Calculated properties

Formula, System, Functional, Remark, Result
"W (110), bare", "reaction Ru(tmm)(CO)3 → C7H5O3Ru* + H* (by C-H scission; Ru(tmm)(CO)3 = tricarbonyl(trimethylenemethane)ruthenium) at a full inhibitor layer of butanal (bound by butanal → C4H7O* + ½ H2; 4.0 per nm²), less one molecule per cell,, 10 Pa gas pressure, 1.48 nm² cell", transition-state theory on rev-vdW-DF2//r²SCAN+rVV10, "not checked against measurements; from a constrained structure, not a true saddle; no path to this product was searched; the inhibitors move aside, over an unknown barrier; the top may be a constrained point on the way into the layer; with estimated vibrations", "log10 of the net rate per site in s⁻¹ at 150 °C, ignoring competing reactions -8.3; log10 of the net rate per site in s⁻¹ at 250 °C, ignoring competing reactions -7.5; log10 of the net rate per site in s⁻¹ at 350 °C, ignoring competing reactions -6.9"
gas-phase reaction VCl4 → VCl3 + Cl, -, r²SCAN-D4//PBE0-D3(BJ), -, bond dissociation enthalpy at 298 K 336.9 kJ/mol